Calculated properties

Within DFT (r2SCAN), Sb substituting for Cd in Cs2MgCdP2 (space group P-4m2) (1 in 8) is found to have a length of lattice vector a of 4.588 Å, a c-axis lattice parameter of 8.530 Å, a mean distance between the dopant and its 4 nearest neighbours of 2.780 Å and a change in average atomic volume of 1.136 %.

Ag on the Pt site in Hf6PtGe2 (space group P31m, #157) (on 1 of 6 sublattice sites) was studied in DFT (r2SCAN), where its length of lattice vector a equals 7.545 Å, its c-axis lattice parameter equals 3.595 Å, its mean distance between the dopant and its 6 nearest neighbours equals 2.729 Å and its change in average atomic volume equals 0.208 %.

Mg on the Bi site in Ba2BiTaO6 (space group C2/m, #12) (on 1 of 4 sublattice sites) was studied in DFT (r2SCAN), where its length of lattice vector a equals 10.35 Å, its unit cell dimension b equals 5.989 Å, its c-axis lattice parameter equals 6.022 Å, its mean distance between the dopant and its 6 nearest neighbours equals 2.212 Å and its change in average atomic volume equals -3.691 %.

A Re substitutional in Ir (iridium) (space group I4/mmm, #139) (on 1 of 36 sublattice sites) was studied in DFT (r2SCAN), where its length of lattice vector a equals 2.720 Å, its c-axis lattice parameter equals 3.842 Å, its mean distance between the dopant and its 12 nearest neighbours equals 2.700 Å and its change in average atomic volume equals 0.046 %.